1. rhombohedral Cu3CoN (space group R3m): PBE mean atomic volume 12 Å³ per atom
2. rhombohedral LiMg2Co3O8 (space group R3m): LAK largest local spin magnetic moment μ_spin 2.636 Bohr magnetons
3. cubic LuYOsAg (space group F-43m): PBEsol (remark: doubtful) E_form -0.3 eV/atom
4. Na3Li2F5 (space group I4/mmm): PBEsol mean atomic volume 11 Å³ per atom
5. BaSnO2, two-dimensional crystal: HSE06 calculated band gap 1.7 eV
6. orthorhombic Pb2OFCl (space group Cmme): MS2 calculated band gap 2.6 eV
7. tetragonal WTeMo2O12 (space group P4), -2.25% biaxial strain in the (100) plane, other dimensions held: PBEsol (remark: doubtful) average electron effective mass 0.22 m_e
8. monoclinic ordered GaAs0.8Sb0.2 (space group Cm), +4.5% uniaxial strain along [010], other dimensions held: GFN1-xTB (tight binding) total energy per atom referenced to zero strain 13.77 meV/atom, uniaxial stress (+ tensile, − compressive) 3.738 GPa
9. monoclinic Sc2AlIn3N6 (space group C2/m), +1.12% shear strain between [100] and [010]: r2SCAN average electron effective mass 0.23 m_e
10. CdGeCl6, two-dimensional crystal: PBE+SOC valence band maximum below the vacuum level 7.5 eV
11. half-Heusler YPdSb: SevenNet-l3i5+D3(BJ) (machine-learned potential) speed of sound (longitudinal, polycrystalline) 4.280 km/s, transverse acoustic velocity v_T in polycrystalline form 2.144 km/s, Debye temperature (elastic) 251.1 K
12. cubic PbTiO3 (space group Pm-3m): PBEsol arithmetic mean of the Voigt and Reuss shear moduli 98.81 GPa, Young's modulus (Voigt–Reuss–Hill average) 252.6 GPa, elastic stiffness c11 318.1 GPa, elastic stiffness c12 125.9 GPa, elastic stiffness c44 100.7 GPa [experiment: C11 = 234 GPa (cubic paraelectric, 783 K), C44 = 62 GPa (cubic paraelectric, 783 K); PbTiO3 (P4mm): Young's modulus = 81 GPa (298 K)]
13. orthorhombic ordered Mg0.75Zn0.25O (space group Cmmm): PET-OMAD-S+D3(BJ) (machine-learned potential) relative total energy (Pmmm phase taken as zero) 0.85 meV/atom
14. trigonal In3Ga2AlN6 (space group P3m1): PBEsol a 3.339 Å, c lattice constant 16.40 Å, crystallographic density D_x 6.238 g/cc, mean nearest-neighbour distance 2.003 Å
15. trigonal Ga3PAs2 (space group P3m1): GW (G₀W₀@PBE) calculated min. direct gap 0.953 eV
16. tetragonal CuIn5Se8 (space group P-42m), -1% biaxial strain in the (001) plane: PBEsol mean atomic volume 27 Å³ per atom